Within GGA-PBE, Nd2FeOs3B4 in C2 (remark: 4f moments left out) is found to have a magnetization M of 0.0 μ_B/atom.
orthorhombic PdSe2 in Pbca was studied in r2SCAN+rVV10, where its exfoliation energy without dispersion correction equals 9.4 meV/Å^2.
Within r2SCAN+rVV10, CsAuO (cesium gold oxide) in Cmcm is found to have an E_form of -0.9 eV per atom.
Within GGA-PBE, MgV11H8 in P4/mmm is found to have a crystal density of 5.29 g/cm^3, an energy above the lowest-energy combination of other phases of 103 meV/atom, an atomization energy per atom of 4.00 eV per atom and a total density of states (TDOS) at EF of 0.54 per eV per atom.
MnHf(BO3)2 in R-3 was studied in GGA-PBE, where its crystal density equals 5.52 g/cm^3, its energy above the lowest-energy combination of other phases equals 13 meV/atom and its atomization energy per atom equals 6.66 eV per atom.
SrMgAl intermetallic in Imm2 was studied in r²SCAN, where its magnetization M equals 0.0 μ_B/atom.
Within r²SCAN, BaRh3Pb2 intermetallic in P6mm is found to have an atomic volume of 22 Å³/atom.
Within HSE, YBiO2Br2 in P4mm is found to have a calculated lowest direct bandgap of 3.79 eV.
CsPuO4 (cesium plutonium oxide) in Pmmm was studied in r²SCAN, where its atomic volume equals 20 Å³/atom.
La2Pt2Bi intermetallic in P4/mbm was studied in GGA-PBE, where its crystal density equals 11.28 g/cm^3, its energy above the lowest-energy combination of other phases equals 4 meV/atom, its atomization energy per atom equals 5.50 eV per atom and its total density of states (TDOS) at EF equals 0.56 per eV per atom.
Within r²SCAN, KDy2NiO5 (potassium dysprosium nickel oxide) in Pnma (remark: 4f moments left out; the magnetic order is undecided) is found to have a magnetization M of 0.1 μ_B/atom.
AuClF in I-42d was studied in rev-vdW-DF2, where its calculated lowest direct bandgap equals 1.62 eV.
ScNiP in P63/mmc was studied in GGA-PBE, where its atomic volume equals 15 Å³/atom.
Within r²SCAN, TiTaNi4 in P4/mmm (element: H) is found to have an average binding energy per inserted H atom of 0.16 eV.
Within r²SCAN, RbLaRu2O7 (rubidium lanthanum ruthenium oxide) in P4/mmm is found to have a highest magnetic moment on any atom of 1.20 Bohr magnetons, a net magnetization of 0.00 T and a lowest energy among non-FM spin configurations, referenced to FM of -53 meV per magnetic atom.
Cs8Se3 (cesium selenide) in Pm-3m was studied in r2SCAN+rVV10, where its magnetization M equals 0.0 μ_B/atom.